rev-vdW-DF2 run on bare Al(111) surface, ordered monolayer of the carboxylic acid C19H38O2 (R-COOH → RCOO* + ½ H2, R = octadecyl), 4.84 molecules per nm², 1 per cell (remark: this kind of calculation missed its lab check; such tilts were far too large) finished: chain tilt angle from the surface normal = 35 degrees
r²SCAN run on carbon interstitial near the interface of nitrided SiO2 on polar 4H-SiC surfaces, 0.6 Å into the amorphous SiO2 from interface 2, the C face, (000-1), of 4H-SiC against nitrided SiO2, bonded to 1 C + 1 O at charge +2, bonded to 1 C + 1 O + 1 Si at charge -2 (remark: one site in one model; shallow levels aren't counted; includes a wider rearrangement of the stack) finished: energetically favored charge state across the whole 4H-SiC bandgap = 0.00 e
ωB97X-D3(BJ) run on reactant complex (RC) of the protolysis Al(CH3O)F2(g) + CH3OH(g) → Al(CH3O)2F(g) + HF(g), singlet finished: length of the Al–F bond that is cleaved in the reaction = 1.67 angstrom, MBO of the Al–F bond that breaks in the reaction = 1.05, length of the H–O bond that is cleaved in the reaction = 0.97 angstrom, MBO of the H–O bond that breaks in the reaction = 0.92, r_Al–O (bond formed during the reaction) = 1.92 angstrom, Mayer bond index of the Al-O bond that the reaction creates = 0.55
PBE0-D3(BJ)/SMD//B3LYP-D4 run on the aqueous cleavage of the Si-Si bond of Si(SiH3)F2-SiH3 (a cluster model of silicon) by F⁻, 6 further explicit waters, etchant at 1 mol/L, associative path (remark: this method missed its lab check) finished: activation free energy at 25 °C (largest rise from the reactants or any earlier minimum, on or off the pathway) = 63.4 kJ mol⁻¹, common logarithm of the transition-state theory (TST) rate per bond per second in 1 molar etchant at 25 °C = 1.7